Calculated properties

| crystal | case | functional | remark | transition level above valence band of amorphous ZrO2 (+2/0) [eV] | transition level above valence band of amorphous ZrO2 (0/-1) [eV] |
|---|---|---|---|---|---|
| near-interfacial V_O defect with one N atom added, a-ZrO2 on a-Al2O3 | 0.1 Å from interface 1 on the amorphous Al2O3 side | r²SCAN | one site in one model; the same calculation in HSE06 missed its lab check | 1.10 | 1.60 |